With DD-RSH-CAM, we obtain for Cs2SnBrCl3I2 in Fmm2 a theoretical smallest direct gap of 3.463 eV.

Calculations on Li₃N in Pm-3m, #221 (-1% uniaxial strain along [001]) with TPSS yield a theoretical smallest direct gap of 1.592 eV.

With HSE06, we obtain for NaBiHf₂O₆ in R3, #146 a theoretical smallest direct gap of 4.499 eV.

Calculations on PdSiS₃ in C2/m, #12 (-2.25% uniaxial strain along [010], other dimensions held) with LDA yield a theoretical smallest direct gap of 1.292 eV.

Calculations on BaSnN2 in P4/nmm with HSE06 yield a theoretical smallest direct gap of 1.016 eV.

With r²SCAN+SOC, we obtain for TlIn₃Br₄ in Cmmm, #65 a theoretical smallest direct gap of 1.342 eV.

Calculations on Pb2Zn2S3Se in P3m1 with AM05 yield a theoretical smallest direct gap of 1.553 eV.

Calculations on Hf₂Pt₂GeSn in R3m, #160 with HSE06 yield a theoretical smallest direct gap of 1.982 eV.

With r2SCAN, we obtain for CdAs₂ in I4₁22, #98 (-1% biaxial strain in the (001) plane) a theoretical smallest direct gap of 1.139 eV.

With HSE12s, we obtain for Ti₂Pt₂PbSi in P-4m2, #115 a theoretical smallest direct gap of 1.135 eV.

With AM05, we obtain for Sc₅GaN₆ in Pmmm, #47 a theoretical smallest direct gap of 0.223 eV.

Calculations on MgCaO₂ in Pmmn, #59 with HSE06 yield a theoretical smallest direct gap of 5.867 eV.

Calculations on Ca2SnF8 in C2/m (+1.5% shear strain between [010] and [001]) with DD-RSH-CAM yield a theoretical smallest direct gap of 11.41 eV.

With LDA+SOC, we obtain for cadmoselite (CdSe) a theoretical smallest direct gap of 0.237 eV. In experiments on CdSe (P63mc), the band gap is 1.7 eV (300 K).

Calculations on Ga₅AlN₂Sb₄ in P3m1, #156 with HISS (remark: doubtful) yield a theoretical smallest direct gap of 0.451 eV.

Calculations on Rb₂AuH₅ in I4mm, #107 (+1.2% biaxial strain in the (001) plane) with GW (G₀W₀@r²SCAN) yield a theoretical smallest direct gap of 3.778 eV.